Simulation summary

Calculations on a magnesium–phosphorus defect pair (Mg_Si–P_Si) in 4H-SiC (4H polytype, charge 0, spin 1/2, on the quasi-cubic site of Si and the quasi-cubic site of Si, about C1 symmetry, nucleus: Si with 4 C at 1.85 to 1.91 Å, 1.85 Å from the atom with the most spin) with HSE06 (remark: the isotropic part lacks core polarization) yield a ²⁹Si A-tensor principal component of least magnitude of 29.5 MHz, a ²⁹Si hyperfine parameter A_2 (principal values ordered by magnitude) of 30.4 MHz and a ²⁹Si principal hyperfine coupling constant of largest magnitude of 32.0 MHz.
With HSE06, we obtain for an indium–sulfur defect pair (In_Si–S_Si) in diamond cubic Si (Fd-3m, No. 227) (charge 0, spin 1/2, about C3v symmetry, nucleus: Si with 3 Si at 2.34 to 2.35 Å and 1 S at 2.39 Å, with the most spin, mean of 3 alike) (remark: probably depends on the cell's size; the isotropic part lacks core polarization) a ²⁹Si A-tensor principal component of least magnitude of -25.6 MHz, a ²⁹Si hyperfine parameter A_2 (principal values ordered by magnitude) of -25.6 MHz and a ²⁹Si principal hyperfine coupling constant of largest magnitude of -62.1 MHz.
Calculations on a zirconium–potassium defect pair (Zr_Si–K_i) in α-quartz SiO2 (P3221, No. 154) (charge 0, spin 1/2, about C1 symmetry, nucleus: Si with 4 O at 1.58 to 1.63 Å, 3.23 Å from the atom with the most spin) with HSE06 (remark: this charge is never the stable one; the isotropic part lacks core polarization) yield a ²⁹Si A-tensor principal component of least magnitude of -4.16 MHz, a ²⁹Si hyperfine parameter A_2 (principal values ordered by magnitude) of -4.80 MHz and a ²⁹Si principal hyperfine coupling constant of largest magnitude of -6.24 MHz.
With HSE06, we obtain for substitutional manganese on the silicon site in zinc blende Si0.5Ge0.5 (an ordered alloy, charge -1, spin 2, about Cs symmetry, nucleus: Si with 4 Ge at 2.37 to 2.41 Å, 3.95 Å from the atom with the most spin, mean of 2 alike) (remark: may be spin-contaminated; the isotropic part lacks core polarization) a ²⁹Si A-tensor principal component of least magnitude of -4.51 MHz, a ²⁹Si hyperfine parameter A_2 (principal values ordered by magnitude) of -4.68 MHz and a ²⁹Si principal hyperfine coupling constant of largest magnitude of -5.76 MHz.